First-principles data

Compound, Symmetry, Case, Method, Result
galena (PbS), Fm-3m, interstitial O, r²SCAN+rVV10, "net atomic charge of O from Bader analysis, defect charge state 0 -1.18 e; net atomic charge of O from Bader analysis, defect charge state -2 -1.23 e"
MgZn3Se4, #215, "point defect O_Se, chemically ordered alloy", r²SCAN, "net atomic charge of O from Bader analysis, defect charge state 0 -1.39 e"